formula & space group & functional & density [g/cm³] & energy above competing phases [meV/atom] & cohesive energy [eV/atom] & states at Fermi level [per eV per atom] \\
\hline
cubic BaCu$_2$ intermetallic & Fd$\bar{3}$m, #227 & GGA-PBE & 6.76 & 190 & 2.85 & 0.32 \\